Relaxed structures from a DFT study of Pd on Si's site at the 90° Shockley partial in Si (Fd-3m)

They can include metastable forms and reference structures, such as a clean host or a free molecule. Learned potentials proposed many of the starting structures, and made any amorphous part.

The defect in the dipole's cell (PdSi575), relaxed in r2SCAN:
576
Lattice="18.8602 -18.9094 0.0129 21.0645 18.9094 -0.0214 0 0 15.3992" pbc="T T T"
Si 19.639 -16.15 0.013
Si 21.827 -15.347 0.016
Si 15.064 -13.005 0.011
Si 21.738 -12.99 0.013
Si 17.286 -12.207 0.014
Si 23.922 -12.159 0.013
Si 10.547 -9.873 0.016
Si 17.26 -9.841 0.012
Si 23.9 -9.817 0.011
Si 19.486 -9.054 0.012
Si 19.519 -6.693 0.015
Si 26.131 -6.696 0.008
Si 8.26 -5.886 0.009
Si 15.07 -5.898 0.007
Si 21.747 -5.902 0.013
Si 28.345 -5.934 0.031
Si 15.17 -3.53 0.007
Si 21.851 -3.544 0.018
Si 3.68 -2.758 0.015
Si 17.444 -2.756 0.009
Si 24.084 -2.753 0.016
Si 17.744 -0.406 0.018
Si 1.08 0.396 0.017
Si 19.985 0.398 0.003
Si 20.261 2.748 0.012
Si 26.994 2.708 0.005
Si 33.998 2.693 0.005
Si 7.34 2.793 0
Si 13.744 2.896 0.017
Si 22.511 3.543 0.015
Si 36.21 3.54 -0.004
Si 15.954 3.607 0.009
Si 29.356 5.816 0.024
Si 16.015 5.943 0.006
Si 22.618 5.902 0.009
Si 31.602 6.632 -0.001
Si 18.227 6.711 0.004
Si 24.863 6.677 0.013
Si 24.893 9.043 0.005
Si 18.248 9.058 0
Si 20.457 9.849 -0.003
Si 27.13 9.822 0.012
Si 13.84 9.852 0.005
Si 13.812 12.195 0.022
Si 20.422 12.205 -0.011
Si 27.105 12.2 -0.002
Si 22.631 12.994 -0.009
Si 22.536 15.353 -0.015
Si 28.396 -3.593 0.052
Si 30.601 -2.836 0.142
Si 3.347 -0.399 0.074
Si 7.63 0.429 0.07
Si 29.31 3.414 0.052
Si 13.351 0.614 0.265
Si 31.119 -0.606 0.736
Si 11.136 0.618 1.256
Si 33.337 -0.606 1.671
Si 11.721 -3.425 1.806
Si 10.578 2.87 1.76
Si 16.317 -16.149 1.93
Si 18.519 -15.347 1.937
Si 18.42 -12.99 1.936
Si 25.023 -12.959 1.923
Si 13.893 -12.259 1.936
Si 20.627 -12.199 1.936
Si 13.891 -9.866 1.929
Si 20.596 -9.843 1.934
Si 27.187 -9.82 1.909
Si 16.131 -9.064 1.939
Si 29.405 -9.099 1.927
Si 9.431 -9.045 1.942
Si 22.804 -9.043 1.937
Si 29.404 -6.781 1.936
Si 16.166 -6.688 1.943
Si 22.833 -6.692 1.937
Si 9.436 -6.639 1.929
Si 18.413 -5.908 1.941
Si 25.048 -5.91 1.932
Si 11.687 -5.825 1.869
Si 25.136 -3.559 1.941
Si 4.835 -3.537 1.944
Si 18.517 -3.544 1.947
Si 33.752 -2.898 1.92
Si 20.768 -2.752 1.941
Si 14.059 -2.7 1.911
Si 21.027 -0.398 1.939
Si 27.577 -0.429 1.947
Si 23.287 0.397 1.91
Si 37.691 0.398 1.878
Si 23.609 2.745 1.939
Si 4.074 2.761 1.931
Si 16.967 2.758 1.939
Si 32.724 3.377 1.927
Si 19.194 3.546 1.939
Si 25.897 3.505 1.947
Si 6.225 3.608 1.904
Si 12.712 3.733 1.921
Si 32.717 5.794 1.92
Si 19.298 5.902 1.931
Si 25.981 5.877 1.938
Si 12.734 6.041 1.928
Si 14.947 6.748 1.926
Si 21.522 6.697 1.933
Si 8.341 6.768 1.863
Si 28.266 9.025 1.938
Si 14.95 9.078 1.926
Si 21.556 9.057 1.926
Si 17.153 9.848 1.923
Si 23.781 9.845 1.927
Si 17.117 12.19 1.915
Si 23.756 12.21 1.92
Si 19.308 12.99 1.912
Si 25.981 13.004 1.924
Si 19.21 15.341 1.899
Si 21.396 16.143 1.905
Si 21.069 18.501 1.904
Si 31.595 -6.012 2.005
Si 27.35 -2.788 1.968
Si 7.058 -2.707 1.954
Si 14.532 -0.371 2.012
Si 4.477 0.414 1.995
Si 16.751 0.403 1.966
Si 30.371 2.642 2.036
Si 28.247 6.626 1.962
Si 31.581 -3.69 2.061
Si 6.791 -0.34 2.104
Si 29.77 0.345 2.352
Si 11.236 -0.34 3.465
Si 34.289 0.342 3.652
Si 9.467 3.683 3.695
Si 26.088 -9.071 3.841
Si 12.776 -9.033 3.847
Si 12.793 -6.633 3.825
Si 10.661 -2.648 3.755
Si 36.586 -0.417 3.767
Si 1.094 0.403 3.829
Si 26.505 0.37 3.839
Si 33.99 2.703 3.819
Si 13.685 2.786 3.829
Si 36.212 3.533 3.828
Si 9.449 6.008 3.765
Si 18.237 9.038 3.846
Si 20.445 9.838 3.85
Si 20.413 12.194 3.84
Si 27.148 12.248 3.847
Si 22.621 12.985 3.842
Si 22.519 15.342 3.832
Si 18.116 16.144 3.826
Si 19.644 -16.147 3.862
Si 21.83 -15.343 3.867
Si 15.065 -13.011 3.855
Si 21.732 -12.992 3.861
Si 17.288 -12.213 3.859
Si 23.924 -12.195 3.858
Si 10.548 -9.873 3.863
Si 23.889 -9.852 3.857
Si 17.263 -9.849 3.859
Si 19.487 -9.06 3.86
Si 19.521 -6.7 3.86
Si 26.092 -6.744 3.854
Si 28.307 -6.043 3.854
Si 15.055 -5.87 3.866
Si 21.745 -5.905 3.861
Si 8.323 -5.805 3.864
Si 28.326 -3.737 3.866
Si 34.827 -3.616 3.864
Si 15.128 -3.492 3.873
Si 21.847 -3.55 3.862
Si 8.311 -3.389 3.853
Si 3.655 -2.767 3.858
Si 24.073 -2.759 3.862
Si 17.421 -2.742 3.873
Si 3.329 -0.407 3.86
Si 17.718 -0.391 3.934
Si 24.288 -0.404 3.856
Si 13.434 0.428 3.905
Si 19.986 0.399 3.895
Si 26.981 2.7 3.897
Si 20.268 2.75 3.866
Si 7.293 2.893 3.856
Si 22.518 3.544 3.864
Si 15.902 3.558 3.858
Si 29.354 5.823 3.918
Si 15.991 5.912 3.854
Si 22.626 5.907 3.857
Si 31.607 6.632 3.854
Si 18.209 6.688 3.854
Si 24.872 6.689 3.859
Si 11.642 6.771 3.852
Si 11.64 9.089 3.857
Si 24.909 9.063 3.852
Si 13.86 9.81 3.866
Si 27.152 9.854 3.858
Si 13.85 12.129 3.887
Si 16.026 12.952 3.851
Si 30.463 -2.877 3.993
Si 29.318 3.428 3.982
Si 7.701 0.602 4.122
Si 29.893 -0.635 4.523
Si 9.906 0.608 5.125
Si 27.701 -0.619 5.571
Si 10.444 2.852 5.629
Si 11.711 -3.435 5.741
Si 33.448 -0.432 5.668
Si 37.709 0.397 5.69
Si 8.355 6.747 5.715
Si 21.109 18.51 5.734
Si 16.302 -16.155 5.779
Si 18.508 -15.356 5.787
Si 18.413 -12.998 5.788
Si 25.021 -12.945 5.797
Si 13.942 -12.207 5.781
Si 20.621 -12.207 5.788
Si 20.587 -9.852 5.788
Si 13.916 -9.831 5.77
Si 27.193 -9.83 5.761
Si 9.43 -9.051 5.79
Si 22.795 -9.06 5.782
Si 29.399 -9.068 5.792
Si 16.151 -9.047 5.782
Si 16.182 -6.68 5.781
Si 22.816 -6.714 5.787
Si 29.399 -6.748 5.798
Si 9.434 -6.648 5.786
Si 31.609 -6.02 5.816
Si 18.427 -5.904 5.785
Si 25.027 -5.945 5.78
Si 11.682 -5.833 5.764
Si 31.591 -3.704 5.844
Si 4.817 -3.552 5.777
Si 25.088 -3.61 5.788
Si 18.533 -3.545 5.786
Si 27.298 -2.903 5.773
Si 33.71 -2.799 5.76
Si 7.026 -2.709 5.769
Si 14.02 -2.694 5.822
Si 20.783 -2.749 5.789
Si 21.066 -0.4 5.809
Si 4.31 0.406 5.817
Si 23.305 0.403 5.803
Si 4.075 2.771 5.781
Si 16.953 2.754 5.79
Si 23.601 2.753 5.796
Si 19.189 3.54 5.788
Si 25.876 3.526 5.802
Si 32.863 3.508 5.779
Si 6.233 3.629 5.8
Si 12.657 3.586 5.757
Si 12.702 5.932 5.765
Si 19.294 5.899 5.782
Si 25.973 5.892 5.791
Si 32.787 5.88 5.772
Si 14.916 6.695 5.783
Si 21.522 6.689 5.782
Si 28.231 6.653 5.82
Si 14.939 9.034 5.792
Si 21.554 9.05 5.775
Si 28.26 9.042 5.792
Si 17.147 9.814 5.772
Si 23.779 9.836 5.777
Si 17.126 12.155 5.762
Si 23.749 12.201 5.767
Si 19.309 12.987 5.764
Si 25.971 12.992 5.769
Si 19.223 15.344 5.753
Si 21.409 16.147 5.759
Si 6.522 -0.374 5.881
Si 16.593 0.41 5.859
Si 30.641 2.679 5.877
Si 14.269 -0.332 5.953
Si 31.27 0.376 6.081
Si 9.812 -0.373 7.311
Si 10.408 -2.681 7.597
Si 36.735 -0.411 7.644
Si 26.792 0.327 7.589
Si 34.531 0.372 7.569
Si 9.463 3.678 7.589
Si 9.44 6.002 7.643
Si 19.638 -16.15 7.716
Si 21.826 -15.348 7.718
Si 15.073 -12.997 7.711
Si 21.737 -12.99 7.714
Si 17.294 -12.202 7.715
Si 23.922 -12.161 7.713
Si 10.55 -9.87 7.716
Si 17.264 -9.836 7.713
Si 23.899 -9.819 7.71
Si 12.786 -9.055 7.697
Si 19.489 -9.05 7.713
Si 26.106 -9.038 7.687
Si 12.816 -6.668 7.676
Si 19.522 -6.69 7.715
Si 26.129 -6.699 7.702
Si 8.26 -5.885 7.71
Si 15.072 -5.896 7.708
Si 21.75 -5.899 7.714
Si 28.342 -5.936 7.718
Si 28.391 -3.594 7.724
Si 34.818 -3.635 7.66
Si 8.185 -3.511 7.698
Si 15.172 -3.529 7.709
Si 21.855 -3.54 7.717
Si 3.68 -2.757 7.717
Si 17.447 -2.753 7.713
Si 24.09 -2.751 7.71
Si 17.751 -0.404 7.727
Si 24.468 -0.411 7.667
Si 1.076 0.396 7.728
Si 19.997 0.397 7.722
Si 20.264 2.748 7.717
Si 27.033 2.686 7.684
Si 34.022 2.703 7.703
Si 7.338 2.792 7.701
Si 13.743 2.896 7.719
Si 22.514 3.54 7.722
Si 36.228 3.548 7.697
Si 15.952 3.609 7.712
Si 29.37 5.805 7.729
Si 16.014 5.944 7.711
Si 22.619 5.9 7.712
Si 31.611 6.637 7.698
Si 11.644 6.746 7.685
Si 18.225 6.712 7.707
Si 24.864 6.675 7.718
Si 24.893 9.043 7.707
Si 11.642 9.07 7.692
Si 18.248 9.057 7.703
Si 13.851 9.825 7.717
Si 27.128 9.826 7.716
Si 20.456 9.85 7.699
Si 13.833 12.157 7.736
Si 20.422 12.206 7.692
Si 27.103 12.203 7.7
Si 16.026 12.94 7.675
Si 22.631 12.996 7.694
Si 22.537 15.355 7.689
Si 18.112 16.134 7.673
Si 30.615 -2.89 7.792
Si 3.344 -0.398 7.78
Si 7.626 0.428 7.77
Si 29.35 3.395 7.758
Si 13.348 0.614 7.967
Si 31.193 -0.651 8.199
Si 11.133 0.617 8.956
Si 33.347 -0.614 9.312
Si 11.72 -3.425 9.507
Si 10.577 2.869 9.461
Si 16.318 -16.149 9.639
Si 18.52 -15.346 9.642
Si 18.421 -12.989 9.639
Si 25.024 -12.955 9.624
Si 13.897 -12.26 9.635
Si 20.629 -12.197 9.638
Si 13.893 -9.866 9.629
Si 20.599 -9.841 9.636
Si 27.188 -9.812 9.609
Si 16.133 -9.063 9.64
Si 29.403 -9.082 9.629
Si 9.432 -9.046 9.642
Si 22.807 -9.039 9.637
Si 29.401 -6.757 9.637
Si 16.169 -6.686 9.644
Si 22.838 -6.69 9.637
Si 9.436 -6.64 9.63
Si 18.418 -5.905 9.642
Si 25.053 -5.905 9.628
Si 11.687 -5.826 9.57
Si 25.143 -3.556 9.634
Si 4.834 -3.536 9.647
Si 18.526 -3.541 9.648
Si 33.759 -2.899 9.598
Si 27.356 -2.787 9.646
Si 14.058 -2.701 9.611
Si 20.781 -2.75 9.644
Si 21.081 -0.4 9.643
Si 27.678 -0.45 9.622
Si 23.372 0.383 9.614
Si 37.69 0.398 9.612
Si 23.632 2.737 9.635
Si 4.075 2.763 9.633
Si 16.967 2.758 9.641
Si 32.739 3.374 9.622
Si 19.194 3.547 9.641
Si 25.924 3.482 9.634
Si 6.226 3.611 9.605
Si 12.711 3.733 9.623
Si 32.722 5.792 9.617
Si 19.297 5.902 9.633
Si 25.992 5.86 9.631
Si 12.734 6.041 9.631
Si 14.948 6.745 9.636
Si 21.522 6.697 9.634
Si 8.342 6.773 9.564
Si 28.269 9.022 9.636
Si 14.951 9.074 9.643
Si 21.556 9.057 9.627
Si 17.152 9.85 9.626
Si 23.781 9.845 9.628
Si 17.117 12.192 9.618
Si 23.756 12.211 9.622
Si 19.308 12.99 9.617
Si 25.98 13.007 9.625
Si 19.21 15.341 9.604
Si 21.395 16.145 9.611
Si 21.069 18.502 9.624
Si 31.598 -6.01 9.695
Si 31.585 -3.685 9.744
Si 7.057 -2.706 9.656
Si 14.53 -0.372 9.713
Si 4.477 0.415 9.699
Si 16.748 0.403 9.668
Si 30.418 2.569 9.738
Si 28.254 6.62 9.659
Si 6.79 -0.339 9.806
Si 29.935 0.202 9.888
Si 11.234 -0.341 11.164
Si 34.193 0.314 11.369
Si 9.467 3.687 11.396
Si 12.776 -9.036 11.546
Si 26.103 -9.041 11.541
Si 12.793 -6.635 11.525
Si 10.66 -2.649 11.454
Si 36.528 -0.421 11.479
Si 1.097 0.405 11.541
Si 33.973 2.686 11.525
Si 13.685 2.785 11.529
Si 36.199 3.522 11.533
Si 9.45 6.012 11.465
Si 24.877 6.68 11.55
Si 18.237 9.04 11.548
Si 24.911 9.057 11.547
Si 20.413 12.195 11.542
Si 27.148 12.248 11.545
Si 22.62 12.985 11.543
Si 22.518 15.342 11.535
Si 18.103 16.147 11.526
Si 19.647 -16.144 11.566
Si 21.833 -15.337 11.569
Si 15.057 -13.02 11.557
Si 21.738 -12.985 11.562
Si 17.282 -12.218 11.561
Si 23.931 -12.182 11.558
Si 10.549 -9.877 11.562
Si 17.261 -9.852 11.56
Si 23.902 -9.834 11.558
Si 19.488 -9.06 11.56
Si 19.526 -6.699 11.561
Si 26.118 -6.704 11.554
Si 28.333 -5.967 11.556
Si 15.055 -5.871 11.565
Si 21.753 -5.901 11.562
Si 8.323 -5.806 11.563
Si 28.378 -3.634 11.566
Si 34.813 -3.61 11.56
Si 15.129 -3.493 11.572
Si 21.865 -3.546 11.564
Si 8.311 -3.39 11.553
Si 3.654 -2.767 11.561
Si 24.099 -2.757 11.567
Si 17.423 -2.742 11.572
Si 30.507 -2.706 11.599
Si 3.33 -0.406 11.567
Si 17.727 -0.393 11.627
Si 24.39 -0.411 11.574
Si 26.663 0.345 11.584
Si 13.431 0.427 11.604
Si 20 0.396 11.583
Si 20.275 2.748 11.561
Si 27.006 2.693 11.595
Si 7.294 2.895 11.556
Si 22.526 3.539 11.555
Si 15.901 3.557 11.56
Si 29.364 5.804 11.605
Si 15.992 5.91 11.559
Si 22.63 5.903 11.553
Si 31.608 6.626 11.55
Si 18.208 6.69 11.555
Si 11.642 6.778 11.552
Si 11.637 9.099 11.557
Si 13.851 9.831 11.573
Si 20.445 9.839 11.551
Si 27.152 9.853 11.554
Si 13.833 12.158 11.596
Si 16.017 12.959 11.551
Si 29.331 3.399 11.66
Si 7.704 0.604 11.822
Pd 29.74 -0.507 12.155
Si 9.908 0.609 12.824
Si 10.445 2.854 13.328
Si 11.711 -3.436 13.439
Si 33.274 -0.465 13.381
Si 37.677 0.391 13.389
Si 8.357 6.756 13.414
Si 21.09 18.509 13.434
Si 16.294 -16.159 13.481
Si 18.503 -15.358 13.488
Si 18.411 -12.999 13.488
Si 25.024 -12.94 13.496
Si 13.923 -12.227 13.481
Si 20.621 -12.206 13.488
Si 13.907 -9.845 13.47
Si 20.59 -9.849 13.487
Si 27.196 -9.819 13.46
Si 9.429 -9.054 13.488
Si 16.144 -9.056 13.482
Si 22.799 -9.053 13.482
Si 29.399 -9.05 13.488
Si 9.434 -6.651 13.484
Si 16.178 -6.686 13.479
Si 22.827 -6.705 13.488
Si 29.393 -6.723 13.496
Si 18.424 -5.908 13.484
Si 25.04 -5.928 13.485
Si 31.578 -5.936 13.504
Si 11.681 -5.834 13.463
Si 4.819 -3.553 13.476
Si 25.118 -3.591 13.499
Si 31.544 -3.584 13.524
Si 18.534 -3.548 13.484
Si 27.331 -2.855 13.507
Si 20.786 -2.751 13.486
Si 33.704 -2.796 13.466
Si 7.028 -2.709 13.469
Si 14.019 -2.696 13.52
Si 27.754 -0.566 13.489
Si 21.074 -0.402 13.496
Si 4.318 0.409 13.517
Si 23.318 0.4 13.484
Si 4.079 2.774 13.48
Si 16.955 2.751 13.487
Si 23.603 2.751 13.49
Si 19.19 3.539 13.482
Si 25.876 3.524 13.492
Si 32.822 3.464 13.48
Si 6.236 3.633 13.499
Si 12.658 3.587 13.455
Si 12.702 5.933 13.461
Si 19.296 5.899 13.478
Si 25.973 5.889 13.486
Si 32.762 5.85 13.473
Si 28.233 6.648 13.504
Si 14.913 6.703 13.482
Si 21.524 6.688 13.477
Si 14.934 9.044 13.491
Si 21.556 9.048 13.472
Si 28.26 9.037 13.484
Si 17.143 9.82 13.472
Si 23.782 9.833 13.473
Si 17.118 12.161 13.463
Si 23.751 12.198 13.465
Si 19.304 12.988 13.464
Si 25.973 12.991 13.467
Si 19.212 15.345 13.453
Si 21.4 16.147 13.459
Si 6.527 -0.374 13.58
Si 14.267 -0.334 13.649
Si 16.591 0.408 13.55
Si 30.578 2.621 13.58
Si 31.03 0.272 13.929
Si 9.815 -0.372 15.01
Si 10.409 -2.681 15.296
Si 36.674 -0.415 15.329
Si 34.44 0.352 15.254
Si 9.465 3.679 15.287
Si 9.442 6.003 15.34
Si 12.782 -9.058 15.396
Si 26.107 -9.035 15.388
Si 12.814 -6.671 15.374
Si 34.803 -3.633 15.371
Si 8.186 -3.511 15.396
Si 24.397 -0.406 15.392
Si 26.682 0.36 15.359
Si 11.645 6.748 15.379
Si 11.641 9.072 15.384
Si 16.017 12.945 15.377
Si 18.098 16.136 15.372
